First-principles data

According to EAM (force field), Pd2Pt2Al in C2/m, monoclinic (on the lattice of Ni2Pt2Al) (remark: without LO-TO splitting) has a top optical phonon of 337 cm-1.